Formula & Space group & Theory & ΔEf [eV per atom] \\
\hline
hexagonal HfRhGe & P-62m, #189 & DFT (PBEsol) & -0.93 \\